First-principles data

- Ni8Sn7GeB16O48 (R-3, rhombohedral): r2SCAN+U volume 9.4 Å³/atom
- Ti3SiN (Cmcm, orthorhombic): r2SCAN shear modulus 119 GPa, Young's modulus 295 GPa
- BiAcSe (I4/mmm, tetragonal): r2SCAN+rVV10 formation energy -1.70 eV/atom
- Co2LaGe2 (I4/mmm, tetragonal): r2SCAN net magnetic moment 0.00 μB/atom
- AgLi2F4 (P2_1/c, monoclinic), (010) surface: r2SCAN surface energy 0.32 J/m2
- ZnCu2GeSe2S2 (Pmn2_1, orthorhombic), (010) surface: the study of adsorption in HSE06+D4 (starting from r2SCAN's structures) adsorption energy of H by HSE06+D4 1.11 eV
- Co3Sc2Ge5 (Cmc2_1, orthorhombic), (021) surface, without spin polarization: PBEsol surface energy 1.61 J/m2
- VCrS3 (P2_1/m, monoclinic): r2SCAN density 3.79 g/cm³, energy above competing phases 11 meV/atom, cohesive energy 4.53 eV/atom